Relaxed structures from a DFT study of the ligand transfer F* + AlCl(CH3)2 → CH3* + AlFCl(CH3), which hands CH3 to a top Sc atom (originally bonded to 6 F) on ScF3(100) at its sixfold site

They can include metastable forms and reference structures, such as a clean host or a free molecule. Learned potentials proposed many of the starting structures, and made any amorphous part.

A slab (AlC2ClF90H6Sc30), relaxed in r2SCAN+rVV10 with the first 35 atoms held:
130
Lattice="12.7155 0 0 0 12.7155 0 0 0 27.5" pbc="T T F"
F 8.837 1.39 6.002
F 1.21 3.934 6.002
F 6.298 6.477 6
F 11.379 9.02 6.001
F 3.749 11.561 6.002
Sc 8.912 1.263 7.825
Sc 1.282 3.806 7.824
Sc 6.368 6.349 7.822
Sc 11.455 8.892 7.823
Sc 3.825 11.435 7.824
F 10.866 0.598 7.906
F 0.639 1.844 7.917
F 3.237 3.141 7.907
F 5.725 4.387 7.915
F 8.323 5.684 7.906
F 10.812 6.931 7.918
F 0.694 8.227 7.902
F 3.183 9.474 7.919
F 5.78 10.771 7.904
F 8.268 12.017 7.918
F 4.487 0.663 8.087
F 6.963 1.904 8.101
F 9.573 3.205 8.089
F 12.049 4.447 8.099
F 1.943 5.748 8.091
F 4.419 6.989 8.096
F 7.029 8.292 8.088
F 9.506 9.533 8.1
F 12.117 10.835 8.087
F 1.877 12.076 8.102
Sc 0.005 0.001 8.293
Sc 5.091 2.544 8.293
Sc 10.177 5.087 8.293
Sc 2.548 7.63 8.292
Sc 7.634 10.173 8.293
F 9.006 1.202 10.007
F 1.296 3.701 10.022
F 6.394 6.261 9.967
F 11.531 8.798 9.959
F 3.916 11.316 9.97
F 12.608 0.199 10.197
F 5.041 2.663 10.207
F 10.138 5.144 10.206
F 2.469 7.77 10.209
F 7.525 10.269 10.207
Sc 6.356 6.352 11.922
Sc 11.452 8.9 11.909
F 12.075 10.82 11.925
Sc 3.829 11.437 11.92
F 1.91 12.081 11.896
F 4.476 0.628 12.011
Sc 8.914 1.263 11.979
F 7.005 1.916 12.009
Sc 1.284 3.809 12.006
F 1.899 5.737 12.01
F 4.444 6.997 12.014
F 6.993 8.268 12.045
F 9.533 9.522 11.989
F 12.072 4.432 12.129
F 8.255 5.717 12.082
F 10.841 7 12.079
F 8.284 12.065 12.103
F 3.192 3.161 12.158
F 9.553 3.178 12.157
F 5.722 4.455 12.195
F 0.637 8.292 12.226
F 3.188 9.544 12.199
F 5.718 10.805 12.248
Sc 0.017 12.706 12.208
F 10.828 0.63 12.271
F 0.651 1.89 12.273
Sc 5.1 2.536 12.277
Sc 10.172 5.099 12.258
Sc 2.544 7.626 12.275
Sc 7.638 10.168 12.27
F 8.755 1.214 14.033
F 1.357 3.932 14.049
F 6.34 6.447 13.996
F 11.356 9.03 13.992
F 3.668 11.6 13.99
F 5.143 2.428 14.233
F 10.07 5.368 14.182
F 2.626 7.526 14.23
F 7.74 10.135 14.228
F 0.178 12.322 14.155
F 0.669 1.827 15.774
F 9.488 3.231 15.781
F 10.861 0.608 15.852
F 12.055 4.453 15.867
Sc 6.353 6.379 15.916
Sc 11.447 8.914 15.908
Sc 3.825 11.445 15.897
Sc 8.933 1.315 15.977
Sc 1.228 3.786 16.028
F 5.753 4.493 16.115
F 0.611 8.312 16.051
F 3.229 9.567 16.108
F 5.702 10.852 16.08
Sc 0.038 12.68 16.127
F 3.134 3.162 16.167
F 6.966 8.253 16.204
F 8.355 12.132 16.238
F 4.425 0.577 16.289
F 7.063 1.891 16.293
Sc 10.169 5.113 16.268
F 1.863 5.669 16.299
F 8.212 5.798 16.277
F 4.499 6.963 16.321
F 10.852 7.075 16.31
F 9.602 9.535 16.282
Sc 5.086 2.548 16.381
Sc 2.537 7.607 16.369
Sc 7.647 10.199 16.369
F 12.074 10.769 16.381
F 1.947 12.021 16.356
H 10.132 2.387 17.649
F 12.633 0.372 18.101
F 10.218 4.769 18.077
H 9.825 0.653 18.212
F 5.094 2.636 18.209
F 2.424 7.812 18.185
F 7.557 10.223 18.199
C 10.083 1.686 18.485
Cl 0.57 3.336 18.499
Al 11.944 1.624 19.183
H 9.344 2.066 19.188
C 12.377 1.269 21.03
H 0.731 1.089 21.166
H 11.844 0.394 21.413
H 12.11 2.112 21.672

A slab (AlC2ClF90H6Sc30), relaxed in r2SCAN+rVV10 with the first 35 atoms held:
130
Lattice="12.7155 0 0 0 12.7155 0 0 0 27.5" pbc="T T F"
F 8.837 1.39 6.002
F 1.21 3.934 6.002
F 6.298 6.477 6
F 11.379 9.02 6.001
F 3.749 11.561 6.002
Sc 8.912 1.263 7.825
Sc 1.282 3.806 7.824
Sc 6.368 6.349 7.822
Sc 11.455 8.892 7.823
Sc 3.825 11.435 7.824
F 10.866 0.598 7.906
F 0.639 1.844 7.917
F 3.237 3.141 7.907
F 5.725 4.387 7.915
F 8.323 5.684 7.906
F 10.812 6.931 7.918
F 0.694 8.227 7.902
F 3.183 9.474 7.919
F 5.78 10.771 7.904
F 8.268 12.017 7.918
F 4.487 0.663 8.087
F 6.963 1.904 8.101
F 9.573 3.205 8.089
F 12.049 4.447 8.099
F 1.943 5.748 8.091
F 4.419 6.989 8.096
F 7.029 8.292 8.088
F 9.506 9.533 8.1
F 12.117 10.835 8.087
F 1.877 12.076 8.102
Sc 0.005 0.001 8.293
Sc 5.091 2.544 8.293
Sc 10.177 5.087 8.293
Sc 2.548 7.63 8.292
Sc 7.634 10.173 8.293
F 8.986 1.138 10.011
F 1.365 3.74 9.971
F 6.412 6.204 9.966
F 11.495 8.847 10.017
F 3.886 11.33 9.96
F 12.554 0.089 10.2
F 5.009 2.685 10.209
F 10.103 5.195 10.206
F 2.502 7.735 10.209
F 7.602 10.353 10.2
Sc 1.285 3.816 11.924
Sc 6.372 6.353 11.918
F 6.994 8.268 11.872
Sc 3.817 11.445 11.909
F 1.889 12.052 11.9
F 4.422 0.653 12.011
Sc 8.907 1.259 11.982
F 0.657 1.906 12.046
F 6.983 1.881 11.984
F 9.55 3.175 12.001
F 12.086 4.443 12.009
F 4.452 6.975 12.02
Sc 11.452 8.886 12.002
F 1.91 5.725 12.074
F 10.822 6.976 12.147
F 0.66 8.281 12.149
F 9.531 9.53 12.099
F 5.719 10.847 12.136
Sc 0.012 0.005 12.215
F 3.186 3.196 12.223
F 5.745 4.452 12.222
F 8.269 5.719 12.196
F 3.214 9.54 12.191
Sc 7.621 10.159 12.244
F 12.076 10.823 12.152
F 10.822 0.638 12.293
Sc 5.099 2.541 12.272
Sc 10.181 5.073 12.275
Sc 2.557 7.632 12.277
F 8.29 12.066 12.273
F 8.806 1.488 14.03
F 1.16 3.801 14.004
F 6.343 6.548 13.985
F 11.468 8.848 14.049
F 3.697 11.58 13.985
F 0.374 0.125 14.168
F 5.174 2.421 14.229
F 10.237 4.992 14.233
F 2.587 7.556 14.233
F 7.396 9.887 14.159
F 8.199 12.07 15.701
F 10.873 0.646 15.822
F 12.142 10.848 15.832
Sc 1.275 3.816 15.92
Sc 6.355 6.373 15.899
F 9.516 9.555 15.88
Sc 3.806 11.453 15.899
Sc 8.908 1.225 15.966
Sc 11.417 8.937 16.033
Sc 0.044 0.005 16.143
F 3.14 3.156 16.074
F 5.741 4.49 16.111
F 8.215 5.706 16.127
F 3.158 9.597 16.132
F 4.491 6.975 16.22
F 10.801 7.039 16.206
F 0.594 8.284 16.185
Sc 7.612 10.158 16.239
F 5.637 10.789 16.173
F 4.446 0.578 16.262
F 7.057 1.852 16.346
F 9.565 3.086 16.272
F 12.136 4.415 16.273
F 1.906 5.655 16.25
F 0.664 1.939 16.363
Sc 5.109 2.538 16.365
Sc 10.17 5.077 16.38
Sc 2.527 7.636 16.376
F 6.979 8.194 16.386
F 1.961 12.092 16.38
H 9.32 12.314 17.536
F 7.808 10.473 18.045
F 12.412 12.458 18.117
H 9.991 1.18 18.214
F 4.962 2.658 18.187
F 10.115 5.085 18.21
F 2.574 7.692 18.204
C 9.591 0.177 18.421
Cl 11.153 9.67 18.518
H 8.711 0.248 19.057
Al 11.101 11.848 19.179
C 11.618 11.897 21.038
H 12.563 11.378 21.212
H 11.731 0.205 21.403
H 10.867 11.414 21.669

A slab (AlC2ClF90H6Sc30), relaxed in r2SCAN+rVV10 with the first 35 atoms held:
130
Lattice="12.7155 0 0 0 12.7155 0 0 0 27.5" pbc="T T F"
F 8.837 1.39 6.002
F 1.21 3.934 6.002
F 6.298 6.477 6
F 11.379 9.02 6.001
F 3.749 11.561 6.002
Sc 8.912 1.263 7.825
Sc 1.282 3.806 7.824
Sc 6.368 6.349 7.822
Sc 11.455 8.892 7.823
Sc 3.825 11.435 7.824
F 10.866 0.598 7.906
F 0.639 1.844 7.917
F 3.237 3.141 7.907
F 5.725 4.387 7.915
F 8.323 5.684 7.906
F 10.812 6.931 7.918
F 0.694 8.227 7.902
F 3.183 9.474 7.919
F 5.78 10.771 7.904
F 8.268 12.017 7.918
F 4.487 0.663 8.087
F 6.963 1.904 8.101
F 9.573 3.205 8.089
F 12.049 4.447 8.099
F 1.943 5.748 8.091
F 4.419 6.989 8.096
F 7.029 8.292 8.088
F 9.506 9.533 8.1
F 12.117 10.835 8.087
F 1.877 12.076 8.102
Sc 0.005 0.001 8.293
Sc 5.091 2.544 8.293
Sc 10.177 5.087 8.293
Sc 2.548 7.63 8.292
Sc 7.634 10.173 8.293
F 8.934 1.17 9.975
F 1.335 3.711 9.975
F 6.463 6.231 9.972
F 11.563 8.823 9.999
F 3.844 11.333 10.014
F 12.684 0.074 10.207
F 5.041 2.69 10.209
F 10.079 5.18 10.21
F 2.417 7.812 10.196
F 7.552 10.311 10.201
Sc 8.9 1.261 11.929
Sc 1.271 3.815 11.928
Sc 6.356 6.353 11.923
F 4.424 6.942 11.857
F 9.521 9.492 11.911
F 4.394 0.675 11.978
F 9.47 3.195 12.028
F 12.049 4.369 12.033
F 1.829 5.748 11.957
F 6.957 8.273 12.016
Sc 11.448 8.887 11.978
Sc 3.835 11.441 12.003
F 10.829 0.687 12.076
F 0.719 1.889 12.106
F 6.975 1.85 12.076
F 10.881 6.949 12.12
F 12.049 10.832 12.142
F 1.878 12.018 12.119
Sc 0.004 0.007 12.229
F 3.191 3.258 12.204
F 5.782 4.438 12.194
Sc 2.553 7.622 12.214
F 5.757 10.843 12.175
F 8.326 12.065 12.203
Sc 5.082 2.542 12.272
Sc 10.165 5.078 12.274
F 8.267 5.776 12.252
F 0.665 8.314 12.285
F 3.239 9.505 12.254
Sc 7.65 10.159 12.265
F 8.987 1.336 14.012
F 1.198 3.883 14.033
F 6.152 6.509 13.999
F 11.192 8.91 13.988
F 3.879 11.615 14.016
F 2.794 7.202 14.139
F 12.607 0.291 14.203
F 5.115 2.481 14.229
F 10.224 4.974 14.232
F 7.755 10.029 14.213
F 0.638 8.156 15.506
F 3.22 9.472 15.613
F 12.076 10.843 15.739
Sc 8.926 1.258 15.927
Sc 6.29 6.369 15.911
F 1.901 12.09 15.861
Sc 1.252 3.82 15.952
Sc 11.482 8.877 15.958
F 5.746 10.785 16.028
Sc 3.847 11.392 16.021
F 5.681 4.497 16.126
F 8.164 5.709 16.089
F 10.848 6.991 16.14
Sc 2.504 7.662 16.082
F 8.345 12.099 16.119
F 4.439 0.588 16.232
F 7.069 1.874 16.233
F 3.113 3.186 16.17
Sc 0.031 12.663 16.159
F 9.554 3.105 16.266
F 12.11 4.4 16.299
F 6.966 8.189 16.285
F 9.619 9.51 16.291
F 10.816 0.628 16.379
F 0.654 1.917 16.37
Sc 5.085 2.51 16.365
Sc 10.136 5.093 16.368
F 1.869 5.697 16.371
F 4.423 6.992 16.424
Sc 7.663 10.145 16.36
F 1.928 8.54 17.785
F 12.246 9.16 17.815
F 5.073 2.652 18.19
F 10.059 5.148 18.197
F 7.6 10.288 18.183
H 11.987 11.96 18.159
H 1.003 12.607 18.158
Cl 3.37 10.967 18.39
C 0.317 11.805 18.482
Al 1.005 9.875 18.654
H 0.244 12.03 19.553
C 1.014 9.317 20.51
H 1.533 8.367 20.656
H 12.71 9.185 20.885
H 1.502 10.049 21.159

A slab (CF89H3Sc30), relaxed in r2SCAN+rVV10 with the first 35 atoms held:
123
Lattice="12.7155 0 0 0 12.7155 0 0 0 27.5" pbc="T T F"
F 8.837 1.39 6.002
F 1.21 3.934 6.002
F 6.298 6.477 6
F 11.379 9.02 6.001
F 3.749 11.561 6.002
Sc 8.912 1.263 7.825
Sc 1.282 3.806 7.824
Sc 6.368 6.349 7.822
Sc 11.455 8.892 7.823
Sc 3.825 11.435 7.824
F 10.866 0.598 7.906
F 0.639 1.844 7.917
F 3.237 3.141 7.907
F 5.725 4.387 7.915
F 8.323 5.684 7.906
F 10.812 6.931 7.918
F 0.694 8.227 7.902
F 3.183 9.474 7.919
F 5.78 10.771 7.904
F 8.268 12.017 7.918
F 4.487 0.663 8.087
F 6.963 1.904 8.101
F 9.573 3.205 8.089
F 12.049 4.447 8.099
F 1.943 5.748 8.091
F 4.419 6.989 8.096
F 7.029 8.292 8.088
F 9.506 9.533 8.1
F 12.117 10.835 8.087
F 1.877 12.076 8.102
Sc 0.005 0.001 8.293
Sc 5.091 2.544 8.293
Sc 10.177 5.087 8.293
Sc 2.548 7.63 8.292
Sc 7.634 10.173 8.293
F 8.979 1.149 9.972
F 1.349 3.699 9.975
F 6.434 6.237 9.973
F 11.521 8.771 9.972
F 3.903 11.319 9.976
F 12.631 0.14 10.204
F 5.012 2.681 10.207
F 10.103 5.226 10.209
F 2.466 7.763 10.208
F 7.545 10.311 10.208
Sc 8.915 1.264 11.925
Sc 1.283 3.803 11.929
Sc 6.368 6.35 11.927
Sc 11.454 8.893 11.925
Sc 3.823 11.436 11.929
F 4.467 0.634 12.004
F 6.998 1.904 11.982
F 9.551 3.18 11.996
F 12.084 4.447 11.995
F 1.92 5.719 12.013
F 4.452 6.987 11.985
F 7.004 8.266 12.002
F 9.536 9.529 11.979
F 12.091 10.804 11.988
F 1.911 12.073 11.958
F 10.809 0.63 12.218
F 0.65 1.906 12.188
F 3.184 3.174 12.212
F 5.737 4.45 12.201
F 8.268 5.719 12.212
F 10.821 6.993 12.208
F 0.637 8.259 12.218
F 3.193 9.535 12.202
F 5.722 10.804 12.234
F 8.276 12.08 12.198
Sc 5.1 2.535 12.269
Sc 10.184 5.078 12.272
Sc 2.553 7.62 12.272
Sc 7.639 10.166 12.272
Sc 0.013 12.704 12.272
F 8.823 1.416 13.988
F 1.2 3.924 13.998
F 6.286 6.498 13.992
F 11.363 9.051 13.99
F 3.704 11.592 13.997
F 5.168 2.421 14.224
F 10.244 4.959 14.228
F 2.629 7.503 14.226
F 7.719 10.056 14.227
F 0.107 12.584 14.209
Sc 8.922 1.274 15.901
Sc 1.286 3.807 15.913
Sc 6.368 6.362 15.906
Sc 11.453 8.905 15.903
Sc 3.815 11.449 15.91
F 10.795 0.638 16.065
F 3.161 3.176 16.103
F 5.766 4.48 16.102
F 8.238 5.72 16.111
F 10.845 7.023 16.106
F 0.606 8.25 16.084
F 3.213 9.565 16.105
F 5.689 10.809 16.091
F 8.314 12.11 16.122
F 0.698 1.928 16.187
F 4.461 0.575 16.281
F 7.065 1.871 16.285
F 9.55 3.115 16.296
F 12.145 4.409 16.289
F 1.918 5.653 16.287
F 4.514 6.957 16.303
F 7.002 8.207 16.277
F 9.601 9.507 16.305
F 12.108 10.735 16.301
Sc 5.111 2.535 16.369
Sc 10.19 5.079 16.375
Sc 2.556 7.619 16.371
Sc 7.643 10.17 16.372
F 1.978 12.047 16.387
Sc 0.014 12.703 16.425
F 5.054 2.669 18.192
F 10.132 5.208 18.198
F 2.469 7.76 18.192
F 7.553 10.293 18.195
C 12.432 0.11 18.567
H 12.295 1.143 18.907
H 11.533 12.27 18.862
H 0.55 12.404 19.14

A slab (AlC2ClF90H6Sc30), relaxed in r2SCAN+rVV10 with the first 35 atoms held:
130
Lattice="12.7155 0 0 0 12.7155 0 0 0 27.5" pbc="T T F"
F 8.837 1.39 6.002
F 1.21 3.934 6.002
F 6.298 6.477 6
F 11.379 9.02 6.001
F 3.749 11.561 6.002
Sc 8.912 1.263 7.825
Sc 1.282 3.806 7.824
Sc 6.368 6.349 7.822
Sc 11.455 8.892 7.823
Sc 3.825 11.435 7.824
F 10.866 0.598 7.906
F 0.639 1.844 7.917
F 3.237 3.141 7.907
F 5.725 4.387 7.915
F 8.323 5.684 7.906
F 10.812 6.931 7.918
F 0.694 8.227 7.902
F 3.183 9.474 7.919
F 5.78 10.771 7.904
F 8.268 12.017 7.918
F 4.487 0.663 8.087
F 6.963 1.904 8.101
F 9.573 3.205 8.089
F 12.049 4.447 8.099
F 1.943 5.748 8.091
F 4.419 6.989 8.096
F 7.029 8.292 8.088
F 9.506 9.533 8.1
F 12.117 10.835 8.087
F 1.877 12.076 8.102
Sc 0.005 0.001 8.293
Sc 5.091 2.544 8.293
Sc 10.177 5.087 8.293
Sc 2.548 7.63 8.292
Sc 7.634 10.173 8.293
F 8.968 1.188 9.979
F 1.376 3.701 9.977
F 6.477 6.297 9.992
F 11.463 8.79 10.001
F 3.847 11.357 9.978
F 12.668 0.145 10.207
F 4.981 2.609 10.209
F 10.052 5.251 10.202
F 2.481 7.752 10.201
F 7.608 10.219 10.209
Sc 8.904 1.271 11.934
Sc 1.273 3.811 11.928
F 12.058 4.41 11.88
F 4.439 6.963 11.929
Sc 3.816 11.436 11.934
F 6.969 1.833 12.041
F 9.467 3.205 11.998
F 1.881 5.728 12.04
Sc 6.363 6.346 11.967
Sc 11.465 8.901 11.981
F 12.027 10.846 11.973
F 4.395 0.651 12.071
F 5.794 4.407 12.057
F 0.669 8.292 12.128
F 9.514 9.48 12.149
F 5.74 10.849 12.06
F 1.895 12.03 12.075
F 8.347 12.062 12.08
F 10.82 0.713 12.204
F 0.694 1.9 12.176
Sc 10.183 5.082 12.226
F 10.86 6.971 12.249
F 6.97 8.283 12.174
F 3.231 9.526 12.195
Sc 7.632 10.182 12.242
Sc -0.001 0.002 12.276
Sc 5.085 2.542 12.272
F 3.183 3.231 12.259
F 8.294 5.77 12.283
Sc 2.562 7.621 12.267
F 8.833 1.311 14.047
F 1.059 3.943 14.01
F 6.089 6.283 13.974
F 11.58 9.054 13.996
F 3.899 11.476 14.024
F 5.171 2.503 14.231
F 10.419 4.708 14.168
F 2.623 7.517 14.221
F 7.492 10.525 14.197
F 0.045 12.683 14.22
F 8.27 5.633 15.541
F 6.955 8.318 15.584
F 10.825 6.954 15.671
F 9.545 9.592 15.722
Sc 1.211 3.835 15.922
Sc 6.385 6.372 15.931
Sc 3.863 11.436 15.942
Sc 8.893 1.263 15.967
Sc 11.46 8.889 15.975
F 3.093 3.194 16.075
Sc 10.125 5.127 16.118
F 0.626 8.242 16.098
F 3.24 9.57 16.134
F 4.498 0.58 16.197
F 10.762 0.656 16.195
F 0.623 1.966 16.216
F 5.779 4.48 16.217
Sc 7.664 10.107 16.157
F 12.098 10.77 16.234
F 7.041 1.874 16.312
F 1.872 5.659 16.29
F 4.519 6.984 16.268
F 2.013 12.07 16.302
Sc 5.067 2.571 16.363
F 9.505 3.158 16.384
F 12.051 4.462 16.438
Sc 2.564 7.619 16.37
F 5.737 10.791 16.434
F 8.291 12.083 16.406
Sc 0.02 12.695 16.419
F 7.197 6.76 17.756
F 9.547 6.028 17.851
F 8.041 9.083 17.879
F 4.929 2.543 18.19
F 2.527 7.732 18.197
Cl 10.831 8.547 18.368
Al 8.667 7.487 18.54
C 12.592 0.085 18.582
H 12.309 1.087 18.927
H 11.829 12.102 18.947
H 0.815 12.539 19.083
C 8.446 7.376 20.449
H 7.456 7.011 20.73
H 9.182 6.708 20.901
H 8.58 8.355 20.916

A slab (AlC2ClF90H6Sc30), relaxed in r2SCAN+rVV10 with the first 35 atoms held:
130
Lattice="12.7155 0 0 0 12.7155 0 0 0 27.5" pbc="T T F"
F 8.837 1.39 6.002
F 1.21 3.934 6.002
F 6.298 6.477 6
F 11.379 9.02 6.001
F 3.749 11.561 6.002
Sc 8.912 1.263 7.825
Sc 1.282 3.806 7.824
Sc 6.368 6.349 7.822
Sc 11.455 8.892 7.823
Sc 3.825 11.435 7.824
F 10.866 0.598 7.906
F 0.639 1.844 7.917
F 3.237 3.141 7.907
F 5.725 4.387 7.915
F 8.323 5.684 7.906
F 10.812 6.931 7.918
F 0.694 8.227 7.902
F 3.183 9.474 7.919
F 5.78 10.771 7.904
F 8.268 12.017 7.918
F 4.487 0.663 8.087
F 6.963 1.904 8.101
F 9.573 3.205 8.089
F 12.049 4.447 8.099
F 1.943 5.748 8.091
F 4.419 6.989 8.096
F 7.029 8.292 8.088
F 9.506 9.533 8.1
F 12.117 10.835 8.087
F 1.877 12.076 8.102
Sc 0.005 0.001 8.293
Sc 5.091 2.544 8.293
Sc 10.177 5.087 8.293
Sc 2.548 7.63 8.292
Sc 7.634 10.173 8.293
F 8.997 1.148 9.957
F 1.364 3.682 10.02
F 6.449 6.281 9.97
F 11.491 8.738 9.965
F 3.87 11.387 10.016
F 12.665 0.191 10.198
F 4.892 2.654 10.193
F 10.097 5.23 10.209
F 2.482 7.739 10.207
F 7.585 10.284 10.211
F 6.97 1.887 11.807
F 12.076 10.809 11.839
Sc 8.896 1.279 11.903
Sc 6.377 6.363 11.923
Sc 11.459 8.898 11.916
F 9.512 3.197 12.012
Sc 1.281 3.796 11.997
F 12.074 4.43 11.978
F 1.933 5.713 12.015
F 4.464 6.994 12.017
F 9.538 9.526 12.041
Sc 3.815 11.431 11.995
F 5.737 4.455 12.064
F 7.003 8.273 12.066
F 1.901 12.076 12.078
F 4.453 0.648 12.151
F 10.79 0.675 12.177
Sc 5.104 2.547 12.198
F 8.275 5.735 12.216
F 10.826 6.999 12.228
F 0.64 8.257 12.19
F 3.19 9.523 12.158
F 5.736 10.822 12.161
F 8.288 12.091 12.197
Sc 12.698 12.698 12.245
F 0.657 1.889 12.271
F 3.2 3.173 12.315
Sc 10.192 5.085 12.272
Sc 2.553 7.613 12.276
Sc 7.639 10.181 12.279
F 8.675 1.453 13.971
F 1.156 4.011 14.037
F 6.28 6.373 14.004
F 11.452 9.101 13.983
F 5.583 2.608 14.132
F 3.812 11.41 14.06
F 12.507 12.364 14.139
F 10.269 4.965 14.23
F 2.617 7.538 14.237
F 7.637 10.117 14.239
F 3.309 3.23 15.604
F 0.606 1.855 15.7
F 4.497 0.696 15.848
Sc 8.865 1.307 15.877
Sc 6.398 6.38 15.919
Sc 11.455 8.922 15.897
F 10.702 0.636 16.027
Sc 1.335 3.709 15.978
Sc 3.774 11.486 16.024
F 1.862 12.068 15.982
Sc 5.141 2.578 16.076
F 8.266 5.734 16.098
F 10.859 7.033 16.117
F 0.605 8.253 16.128
F 8.234 12.161 16.127
F 9.577 9.519 16.192
F 3.191 9.583 16.227
F 5.669 10.864 16.248
F 9.515 3.136 16.262
F 12.179 4.355 16.341
F 5.797 4.488 16.31
F 1.966 5.598 16.294
F 4.531 6.953 16.275
F 6.99 8.228 16.269
Sc 12.665 12.713 16.264
Sc 10.244 5.076 16.367
Sc 2.553 7.594 16.38
Sc 7.62 10.202 16.38
F 12.059 10.734 16.419
F 7.024 1.918 16.452
F 1.95 2.747 17.802
F 4.527 2.518 18.035
F 10.107 5.188 18.19
F 2.505 7.638 18.211
F 7.709 10.269 18.208
C 12.521 0.371 18.418
Cl 3.427 12.466 18.523
H 12.491 1.436 18.681
Al 3.082 1.923 18.842
H 11.574 12.653 18.769
H 0.593 12.613 19.014
C 2.863 2.366 20.692
H 2.803 3.447 20.842
H 1.943 1.931 21.088
H 3.688 1.989 21.3

A slab (CF89H3Sc30), relaxed in r2SCAN+rVV10 with the first 35 atoms held:
123
Lattice="12.7155 0 0 0 12.7155 0 0 0 27.5" pbc="T T F"
F 8.837 1.39 6.002
F 1.21 3.934 6.002
F 6.298 6.477 6
F 11.379 9.02 6.001
F 3.749 11.561 6.002
Sc 8.912 1.263 7.825
Sc 1.282 3.806 7.824
Sc 6.368 6.349 7.822
Sc 11.455 8.892 7.823
Sc 3.825 11.435 7.824
F 10.866 0.598 7.906
F 0.639 1.844 7.917
F 3.237 3.141 7.907
F 5.725 4.387 7.915
F 8.323 5.684 7.906
F 10.812 6.931 7.918
F 0.694 8.227 7.902
F 3.183 9.474 7.919
F 5.78 10.771 7.904
F 8.268 12.017 7.918
F 4.487 0.663 8.087
F 6.963 1.904 8.101
F 9.573 3.205 8.089
F 12.049 4.447 8.099
F 1.943 5.748 8.091
F 4.419 6.989 8.096
F 7.029 8.292 8.088
F 9.506 9.533 8.1
F 12.117 10.835 8.087
F 1.877 12.076 8.102
Sc 0.005 0.001 8.293
Sc 5.091 2.544 8.293
Sc 10.177 5.087 8.293
Sc 2.548 7.63 8.292
Sc 7.634 10.173 8.293
F 8.978 1.189 9.982
F 1.362 3.674 9.966
F 6.428 6.272 10.031
F 11.51 8.79 9.976
F 3.892 11.307 9.98
F 12.662 0.129 10.209
F 5.025 2.669 10.21
F 10.086 5.198 10.208
F 2.453 7.791 10.203
F 7.495 10.323 10.189
Sc 8.91 1.272 11.937
Sc 1.278 3.809 11.917
F 12.075 4.423 11.914
Sc 11.456 8.9 11.929
Sc 3.82 11.433 11.931
F 4.446 0.627 11.959
F 6.993 1.88 12.031
F 1.894 5.73 11.968
Sc 6.365 6.342 12.047
F 4.434 6.983 12.006
F 9.522 9.527 11.958
F 12.064 10.818 11.995
F 1.909 12.055 12.04
F 9.528 3.176 12.108
F 7.008 8.294 12.055
F 8.295 12.068 12.093
F 10.813 0.655 12.198
F 0.662 1.902 12.211
F 3.177 3.182 12.218
F 5.743 4.421 12.232
F 8.295 5.727 12.232
F 10.838 7.003 12.192
F 0.63 8.295 12.216
F 3.203 9.536 12.213
Sc 7.635 10.173 12.173
F 5.736 10.815 12.229
Sc 5.085 2.526 12.279
Sc 10.194 5.085 12.275
Sc 2.55 7.619 12.262
Sc 0.006 12.712 12.279
F 8.809 1.193 14.031
F 1.16 3.981 13.976
F 6.3 6.518 14.032
F 11.276 9.08 14.014
F 3.84 11.569 14.014
F 5.099 2.278 14.218
F 10.433 4.983 14.208
F 2.512 7.525 14.205
F 7.793 10.292 14.191
F 0.017 12.561 14.217
F 8.318 5.721 15.837
Sc 8.887 1.266 15.948
Sc 1.243 3.82 15.891
Sc 11.454 8.918 15.922
Sc 3.808 11.443 15.926
F 5.736 4.388 15.95
F 0.592 8.312 16.032
F 0.62 1.929 16.062
F 3.099 3.14 16.097
Sc 6.379 6.305 16.149
F 4.45 6.981 16.142
F 7.029 8.35 16.126
F 3.262 9.561 16.097
Sc 7.651 10.172 16.112
F 10.732 0.577 16.216
F 9.536 3.096 16.187
F 10.825 7.073 16.193
F 4.444 0.539 16.327
F 7.028 1.81 16.297
F 12.126 4.413 16.334
Sc 10.155 5.094 16.338
F 1.879 5.656 16.284
Sc 2.565 7.604 16.341
F 5.754 10.83 16.307
F 1.949 12.007 16.269
Sc 12.713 0.003 16.421
Sc 5.064 2.541 16.358
F 9.543 9.564 16.41
F 12.032 10.755 16.393
F 8.279 12.071 16.436
F 6.557 6.35 17.975
F 4.971 2.592 18.184
F 10.051 5.124 18.162
F 2.386 7.824 18.152
C 0.071 0.28 18.568
H 1.101 0.478 18.891
H 12.184 1.138 18.89
H 12.434 12.124 19.131
